DFT results

| formula | symmetry | method | remark | energy of mixing from Na2SnF6 and Na2SnCl6 in the P-31m structure [meV/atom] |
|---|---|---|---|---|
| Na2SnCl5F | Cm, #8 | SG4 | doubtful: it includes the strain energy of another functional's geometry | 3.401 |
| Na2SnCl4F2 | C2/m, #12 | LDA | doubtful: it includes the strain energy of another functional's geometry | 10.27 |